Q: What does r²SCAN give for migration of the Mn interstitial in MoSi$_2$ [I4/mmm] (remark: not checked against measurements; may not be converged with the cell's size; a lower path may be missing)?
A: The highest saddle-point energy along the Mn diffusion path relative to bulk Mn is 6.69 eV.

Task: estimate the r2SCAN+rVV10//rev-vdW-DF2 result for the reaction MoOCl4* → MoOCl3* + Cl* on Mo(321) precovered with 16.2 B per nm² (1.11 nm² cell) (remark: the same calculation in rev-vdW-DF2 missed its lab check on clean surfaces' barriers; it may split as it lands; the search may have missed a lower arrangement of the layer).
Answer: transition-state energy relative to the adsorbed reactant 0.00 eV

Task: estimate the optB88-vdW//rev-vdW-DF2 result for HCOOH(a) → HCO(a) + OH(a) on Ru(0001) precovered with 5.9 × 10¹⁴ CO/cm² (1.02 nm² cell) (remark: not checked against measurements; an adsorbed state may be short-lived).
Answer: reaction energy with each species adsorbed separately -0.35 eV

Task: estimate the HSE06 on r2SCAN+rVV10 geometries result for Sb$_2$Te$_3$ [R$\bar{3}$m] (tetradymite structure, in tension along [10-10], other stresses relaxed) (remark: past the first instability in r2SCAN+rVV10; on a coarse k-mesh that may miss the band edges).
Answer: E$_g$ at the r2SCAN+rVV10 peak stress 0.00 eV

Task: estimate the result of a mean-field microkinetic model on r2SCAN+rVV10//rev-vdW-DF2 (worse than guessing on published processes) for thermal ALD of cobalt films on Co(0001) from Co(CH$_2$CHCH$_2$)(CO)$_3$, with H$_2$O as the second reactant (doses: 10 Pa for 2 s then 100 Pa for 10 s, with 5 s purges) (remark: this model missed its lab check; the model has no sink for the precursor's carbon, so any that stays limits growth; saturation is unsure, as dense layers rebuild the surface; unlimited, CVD-like growth from an endless supply of gas, with solid C favoured).
Answer: net Co loading per cycle at T = 200 °C 0.40 atoms/nm²

Task: estimate the HSE06 on r2SCAN geometries result for 4H-SiC (P63mc) with Mg on 6.25% of the C sites (3.0×10²¹ cm⁻³) (periodic array of neutral dopants, site beside 4 Si (quasi-cubic), at the undoped r2SCAN lattice, site symmetry 1, no spin-orbit coupling) (remark: not checked against measurements; the structure may be peculiar to so small a cell; another form is close in energy, and other methods may prefer it).
Answer: calculated bandgap from the top of the filled bands to the bottom of the empty bands in the doped cell, on the sampled k-mesh 0.497 eV

Q: What does HSE06 give for an O vacancy with added F near the interface of monoclinic HfO2(001) on amorphous SiO2 (0.5 Å into the monoclinic HfO2 from interface 2) (remark: one site in one model; not checked against measurements)?
A: The dissociation energy for release of a free F atom, defect charge q = 0 in both initial and final states is 5.55 eV.

Q: What does RPBE//r2SCAN+rVV10 give for the reaction 1/2 I2(g) → I(surface) on Ir(100) surface carrying 0.9 adsorbed iodine atoms per nm², with no termination before adsorption (1.18 nm² cell) (remark: r2SCAN+rVV10 missed its lab check)?
A: The mean ΔE$_{rxn}$ from zero up to this coverage is -1.80 eV.